First-principles data

Calculations on an O atom (bonded to 1 In and 3 Ga; 3.16 Å from the defect) at an O vacancy holding two H (charge 0; as two H on metals; the missing O was bonded to 2 In, 1 Ga and 1 Zn; nearest metals In at 2.1 Å, Zn at 2.2 Å, Ga at 2.3 Å, In at 2.6 Å and Zn at 3.0 Å) in amorphous-phase InGaZnO₄ with HSE06 on r2SCAN geometries (remark: such values missed their lab check; a learned potential made the glass) yield a ¹⁷O quadrupolar coupling constant C_Q of -2.96 MHz.